With HSE06 on r²SCAN geometries, we obtain for an O atom (bonded to 2 In and 2 Zn; 2.47 Å from the defect) at an O vacancy (charge +2; the missing O was bonded to 1 In and 3 Zn; nearest metals Zn at 2.1 Å, In at 2.2 Å, Zn at 2.7 Å, Zn at 2.8 Å and Ga at 3.3 Å) in low-density amorphous InGaZnO4 (5.53 g/cm³) (remark: such values missed their lab check; a learned potential made the glass) a ¹⁷O C_Q of 3.55 MHz.